Compound & Symmetry & System & Functional & Transition level above valence band (+1/0) [eV] & Transition level below conduction band (+1/0) [eV] & Transition level above valence band (0/-1) [eV] & Transition level below conduction band (0/-1) [eV] \\
\hline
chalcopyrite MgSiAs2 & I-42d & As on Si's site & HSE06 & 1.33 & 0.48 & 1.65 & 0.15 \\